DFT results

Task: estimate the HSE06 ΔSCF on r2SCAN+rVV10 geometries result for an N atom (bonded to 2 C, and to Si of the surface) of intact adsorbed pyridine on clean β-Si$_3$N$_4$(0001) surface (surface coverage 0.67 nm⁻²) (remark: not checked against measurements; the surface is metastable, as it has a lower form).
Answer: core-level N 1s binding-energy shift (relative to N bonded to 2 C in gaseous pyridine) -0.91 eV

Q: What does r2SCAN ΔSCF on r2SCAN+rVV10 geometries give for an N atom (in a molecule with no bond to the surface; bonded to 2 H and N; accepting 2 H bonds from O; one of 2 alike) of intact adsorbed N2H4 on amorphous SiO$_2$ with 4.1 OH groups/nm² (surface coverage 0.69 nm⁻²) (remark: not checked against measurements; one small patch, and a learned potential made the glass; the surface is metastable, as it has a lower form)?
A: The N 1s BE shift (reference: N attached to N and 2 H in N$_2$H$_4$ vapor) is 1.07 eV, the N 1s BE shift due to initial-state effects (ref. N bound to 2 H and N in N$_2$H$_4$ vapour) is 2.04 eV and the core-hole screening contribution to the N 1s binding energy shift with respect to N bound to 2 H and another N in gaseous N$_2$H$_4$ is -0.97 eV.

Task: estimate the PBEsol ΔSCF on r2SCAN geometries result for silver at the aluminum position (Ag$_{Al}$) in aluminium nitride (charge -2, atom: N with 3 Al at 1.80 to 1.81 Å and 1 Ag at 2.24 Å, 2.2 Å from the defect) (remark: such values missed their lab check).
Answer: N 1s BE shift vs. pristine crystal -1.93 eV

Task: estimate the PBEsol ΔSCF on r2SCAN geometries result for the phosphorus-nitrogen pair (P$_{Si}$–N$_{i}$) in 4H-carborundum (4H polytype, charge 0, on the Si site with 4 C at 1.89 to 1.90 Å, atom: N with 1 C at 1.42 Å, 1 P at 1.57 Å and 1 Si at 1.98 Å, part of the defect) (remark: such values missed their lab check).
Answer: N 1s BE shift referenced to the nitrogen-on-carbon defect with charge +1 -1.68 eV

Task: estimate the PBEsol ΔSCF on r2SCAN+rVV10 geometries result for an N atom (in C11H24N3Zr; bonded to 2 C and Zr, and to Ga of the surface) of reacted ZrCp(NMe2)3 (turned into C11H24N3Zr (with H from the slab, on Ga and O)) on amorphous InGaZnO$_4$ with 6.9 OH groups/nm² (surface coverage 0.86 nm⁻²) (remark: not checked against measurements; one small patch, and a learned potential made the glass; the surface is metastable, as it has a lower form; other products may be lower).
Answer: nitrogen 1s binding energy minus that of nitrogen bonded to 2 carbon atoms and one zirconium atom in gaseous ZrCp(NMe2)3 0.67 eV

Task: estimate the r2SCAN ΔSCF on r2SCAN+rVV10 geometries result for an N atom (bonded to N and O) of intact adsorbed N2O on Ru(0001), with a quarter layer of O in hcp hollows (2×2) (coverage 0.99 per nm²) (remark: not checked against measurements; at best metastable, as a reacted form is lower).
Answer: core-level N 1s binding-energy shift (relative to N bonded to N and O in gaseous N2O, after adding the adsorbate-free surface's work function) -4.54 eV, initial-state part of the N 1s shift (relative to N bonded to N and O in gaseous N2O, after adding the adsorbate-free surface's work function) 0.68 eV and final-state (screening) part of the N 1s shift (relative to N bonded to N and O in gaseous N2O, after adding the adsorbate-free surface's work function) -5.22 eV

Q: What does PBEsol ΔSCF on r2SCAN+rVV10 geometries give for an N atom (in C9H17HfN2; bonded to 2 C and Hf) of the adsorbed product of the step HfCp(NMe2)3 → Hf(C5H5)(NMe2)2* + NMe2* on bare Si(100) p(2×2) surface with tilted dimers (surface coverage 0.85 nm⁻²) (remark: not checked against measurements; the product may have lower forms)?
A: The XPS N 1s chemical shift referenced to N bonded to 2 C and one Hf in gaseous tris(dimethylamido)cyclopentadienylhafnium is 0.40 eV.

Q: What does HSE06 ΔSCF on r2SCAN geometries give for Mg on Ga's site next to a vacancy of N in wurtzite GaN [P63mc] (charge +2, atom: N with 3 Ga at 1.90 to 1.94 Å and 1 Mg at 1.97 Å, 2.0 Å from the defect) (remark: such values missed their lab check)?
A: The N 1s BE shift vs. pristine crystal is 0.15 eV.

Task: estimate the r2SCAN ΔSCF on r2SCAN+rVV10 geometries result for an N atom (in C6H18N3Sn; bonded to 2 C and Sn, and to Ir of the surface; one of 2 alike) of reacted Sn(NMe2)4 (split into C6H18N3Sn (on Ir) and C2H6N (on Ir)) on bare Ir(111) (coverage 0.98 per nm²) (remark: not checked against measurements; other products may be lower).
Answer: N 1s core-level shift (CLS) from N bonded to 2 C and one Sn in the isolated Sn(NMe2)4 molecule, aligned to the vacuum level by adding the adsorbate-free slab's work function 0.72 eV, initial-state effect on the N 1s XPS shift from N bound to 2 C and Sn in the free Sn(NMe2)4 molecule, vacuum-referenced by adding the adsorbate-free surface's work function 3.18 eV and final-state (screening) part of the N 1s shift (relative to N bonded to 2 C and Sn in gaseous Sn(NMe2)4, after adding the adsorbate-free surface's work function) -2.46 eV

Q: What does PBEsol ΔSCF on r2SCAN+rVV10 geometries give for an N atom (in C8H25N4Zr; bonded to H, 2 C and Zr; donating an H bond to O) of reacted Zr(NMe2)4 (turned into C8H25N4Zr (with H from the slab, on Hf and O)) on amorphous HfO2 with 6.7 OH per nm² (coverage 0.84 per nm²) (remark: not checked against measurements; one small patch, and a learned potential made the glass; other products may be lower)?
A: The core-level shift (CLS) of N 1s relative to N with 2 C and one Zr as bonded neighbours in the isolated Zr(NMe2)4 molecule is 1.29 eV.

Task: estimate the PBEsol ΔSCF on r2SCAN geometries result for an N atom (bonded to 6 Ti at 2.11 to 2.14 Å; 3.5 Å from the defect's centre; 4.3 Å into the electrode from the electrode's outer plane) at interstitial H (3.2 Å into the electrode from the electrode's outer plane) in a stack of amorphous HfO2 between TiN(001) electrodes with 5.2 more O per nm² (remark: atoms' shifts narrowly missed their lab check; one small model of the interface; the stack has a lower, rebuilt form).
Answer: ΔBE (N 1s, same atom, with defect minus without) -0.05 eV, initial-state contribution to the N 1s core-level shift relative to the same atom without the defect -0.03 eV and core-hole screening contribution to the N 1s shift with respect to the same atom in the absence of the defect -0.02 eV

Task: estimate the r2SCAN ΔSCF result for the nitrogen-vacancy pair (N$_{S}$–Va$_{S}$) in molybdenite (molybdenum(IV) sulfide) [P6$_3$/mmc] (2H polytype, at the measured lattice, charge +1, atom: N with 3 Mo at 1.93 Å, part of the defect) (remark: such values missed their lab check).
Answer: N 1s BE shift referenced to the nitrogen-on-sulfur defect with charge -1 2.21 eV, initial-state contribution to the N 1s core-level shift relative to substitutional N on the S site in charge state -1 2.03 eV and final-state screening term in ΔE$_B$(N 1s) relative to N_S(q = -1) 0.18 eV